First-principles data

La2Pd4CdPb (P-3m1), (10-10) surface, 4.0 Å film by PET-MAD-S 1.6 (machine-learned potential) → surface formation energy 1.34 J m⁻²
MnP-type NiSi (Pnma), (100) surface, 7.7 Å film by PBE (remark: doubtful: it includes the strain energy of another functional's geometry) → surface formation energy 2.24 J m⁻²
(110) BeCoNiGe surface (F-43m), 5.8 Å film by PBE (remark: doubtful: it includes the strain energy of another functional's geometry) → surface formation energy 1.32 J m⁻²
(100) VSnO<sub>4</sub> surface (Cmmm), 6.5 Å film by vdW-DF-C09 (remark: doubtful: it includes the strain energy of another functional's geometry) → surface formation energy 1.06 J m⁻²
(110) B3 ZnO surface, 6.5 Å film by SevenNet-l3i5 (machine-learned potential) → surface formation energy 0.88 J m⁻²
TiW2 (Fmmm), (100) surface, 4.8 Å film by PBEsol (remark: doubtful: it includes the strain energy of another functional's geometry) → surface formation energy 3.29 J m⁻²
Ti4Al2CN (P-3m1), (10-10) surface, 13.0 Å film by SevenNet-l3i5 (machine-learned potential) → surface formation energy 1.99 J m⁻²
(100) rutile GeO<sub>2</sub> surface, 4.4 Å film by PBEsol → surface formation energy 1.02 J m⁻²
AuInTe2 (R3m), (11-20) surface, 4.5 Å film by PET-OMat-S (machine-learned potential) → surface formation energy 0.09 J m⁻²
(001) CoNi<sub>2</sub>Si<sub>6</sub> surface (Immm), 5.7 Å film by LDA (remark: doubtful: it includes the strain energy of another functional's geometry) → surface formation energy 1.94 J m⁻²
(100) Ni<sub>2</sub>B surface (I4/mcm), 7.4 Å film by WC (remark: doubtful: it includes the strain energy of another functional's geometry) → surface formation energy 3.04 J m⁻²
Cd2Sn3O8 (C2/m), (100) surface, 10.6 Å film by MACE-MPA-0 (machine-learned potential) → surface formation energy 0.56 J m⁻²
SnGeO4 (Cmmm), (010) surface, 13.1 Å film by r²SCAN (remark: doubtful: it includes the strain energy of another functional's geometry) → surface formation energy 1.30 J m⁻²
(100) Th2S3-type Ti<sub>2</sub>O<sub>3</sub> surface, 7.8 Å film by LAK (remark: doubtful: it includes the strain energy of another functional's geometry) → surface formation energy 1.04 J m⁻²
(100) Pd<sub>2</sub>InSb surface (Pmma), 10.5 Å film by PBE → surface formation energy 0.49 J m⁻²
(010) CoCuGaAs surface (Pmn2<sub>1</sub>), 17.3 Å film by r²SCAN → surface formation energy 1.74 J m⁻²
AlPb (C2/m), (100) surface, 10.6 Å film by EAM (force field) → surface formation energy 0.50 J m⁻²
(111) Al surface (Fm-3m), 21.0 Å film by PBE → surface formation energy 0.86 J m⁻² [measured: Al (Fm-3m): mean surface energy = 0.98 J/m² (solid-vapor surface)]
(111) cuprite-type Ag<sub>2</sub>O surface, 5.4 Å film by PBE+D3(BJ) (remark: doubtful: it includes the strain energy of another functional's geometry) → surface formation energy 0.75 J m⁻²
(10-10) K<sub>2</sub>RhF<sub>6</sub> surface (P-3m1), 14.8 Å film by SevenNet-l3i5 (machine-learned potential) → surface formation energy 0.20 J m⁻²
(100) IrCo<sub>6</sub> surface (C2/m), 4.1 Å film by PBE (remark: doubtful: it includes the strain energy of another functional's geometry) → surface formation energy 2.62 J m⁻²
(010) Ti<sub>2</sub>HfCN<sub>2</sub> surface (Immm), 6.6 Å film by PET-MAD-S 1.6 (machine-learned potential) → surface formation energy 1.59 J m⁻²
(0001) β-Si<sub>3</sub>N<sub>4</sub> surface (P6<sub>3</sub>/m), 4.4 Å film by RPBE (remark: doubtful: it includes the strain energy of another functional's geometry) → surface formation energy 2.75 J m⁻² [measured: Si3N4 (phase not stated): mean surface energy = 1.8 J/m² (clean powder surface)]
(100) Sc<sub>3</sub>GaN<sub>4</sub> surface (I4/mmm), 4.5 Å film by LDA (remark: doubtful: it includes the strain energy of another functional's geometry) → surface formation energy 1.31 J m⁻²